## Sr3Ca7Ag4 in C2/m
DFT (r2SCAN) results
orbital-resolved DOS at E_F for Sr 4d (eV⁻¹ per Sr atom): 0.83
orbital-resolved DOS at E_F for Ca 3d (eV⁻¹ per Ca atom): 0.68
orbital-resolved DOS at E_F for Ag 4d (eV⁻¹ per Ag atom): 0.022

## NiSn2 in P-1
DFT (r2SCAN) results
bandwidth of hyperbolic dispersion: 0.00 eV
average interband ε₂ between 800 and 2500 nm: 49